reaction MoCp(CO)2(NO)* + H* → Mo(CO)2(NO)* + CpH* on Mo(111) by r2SCAN+rVV10//rev-vdW-DF2 (remark: the same calculation in rev-vdW-DF2 missed its lab check; an adsorbate's ring lies on the surface, and has nearly left its metal; the saddle is only one stage's, and another may be higher; DFT didn't follow the whole path) => activation barrier from reactants adsorbed at infinite separation 1.56 eV
reaction Rh(acac)(cod)* + O* → Rh(cyclo[CH2CH2CHCHCH2CHCHCH])(acac)* + OH* on Rh(111) precovered with 7.6 O per nm², 1.57 nm² cell, acac: acetylacetonate, cod: 1,5-cyclooctadiene by optB88-vdW//rev-vdW-DF2 (remark: the same calculation in rev-vdW-DF2 missed its lab check on clean surfaces' barriers; the layer rearranges into a higher form than its reference, and a lower one may exist; the layer has a lower arrangement that the search missed; the search may have missed a lower arrangement of the layer) => activation barrier from reactants adsorbed at infinite separation 1.91 eV
the reaction Ir(MeCp)(chd)* + O* → Ir(chd)* + cyclo[C(CH3)(O)CHCHCHCH]* on Ir(111) precovered with 7.4 O per nm², 1.61 nm² cell, chd: 1,3-cyclohexadiene by optB88-vdW//rev-vdW-DF2 (remark: the same calculation in rev-vdW-DF2 missed its lab check on clean surfaces' barriers; an adsorbed state may be short-lived; the path may rise further; only an estimate, as no saddle converged) => activation barrier from reactants adsorbed at infinite separation 1.87 eV
step MoCl4* + H* -> MoCl3* + HCl* on Si-terminated tetragonal MoSi2(112) at 7.3 H per nm² precoverage, slab area 1.24 × 10⁻¹⁴ cm² per cell by rev-vdW-DF2 (remark: this method missed its lab check on clean surfaces' barriers; the barrier may be too high, as the path starts above the reactants' lowest state; the surface itself rearranges; the layer rearranges into a higher form than its reference, and a lower one may exist; the barrier may be too low, as DFT didn't follow the whole path; only an estimate, as no saddle converged) => activation barrier from reactants adsorbed at infinite separation 1.58 eV, coverage-induced shift of the transition-state energy from its clean-surface value, both relative to the gas phase 0.97 eV
the reaction acac* + CH3CH2OH* → Hacac* + CH3CH2O* on Pt(111), Hacac: acetylacetone (enol), acac: acetylacetonate by RPBE//rev-vdW-DF2 (remark: the top lies below the separated reactants or products) => activation barrier from reactants adsorbed at infinite separation 0.35 eV
the reaction NH3* + Cl* → NH2* + HCl* on Al-terminated D023-ZrAl3(110) by r2SCAN+rVV10//rev-vdW-DF2 (remark: the same calculation in rev-vdW-DF2 missed its lab check) => activation barrier from reactants adsorbed at infinite separation 1.68 eV
the reaction Co(acac)2* + H* → Co(acac)* + Hacac* on Si-terminated CoSi2(111) precovered with 8.1 H per nm², 1.49 nm² cell, Hacac: acetylacetone (enol), acac: acetylacetonate by RPBE//rev-vdW-DF2 (remark: the layer has a lower arrangement that the search missed; the barrier may be too high, as the path starts above the reactants' lowest state; DFT didn't follow the whole path) => activation barrier from reactants adsorbed at infinite separation 1.01 eV
Ni(N,N,N',N'-tetramethylethylenediamine)Cl2* + AlH2* → Ni(N,N,N',N'-tetramethylethylenediamine)Cl* + AlH2Cl* on Al-terminated Ni2Al3(10-11), tmeda: tetramethylethylenediamine by r2SCAN+rVV10//rev-vdW-DF2 (remark: the same calculation in rev-vdW-DF2 missed its lab check; a lower path, on which other bonds change too, may exist) => activation barrier from reactants adsorbed at infinite separation 0.69 eV
the reaction Ni(CH2CHCH2)* + O* → Ni(CH2CHCH)* + OH* on Ni(111) by r2SCAN+rVV10//rev-vdW-DF2 (remark: the same calculation in rev-vdW-DF2 missed its lab check) => activation barrier from reactants adsorbed at infinite separation 1.04 eV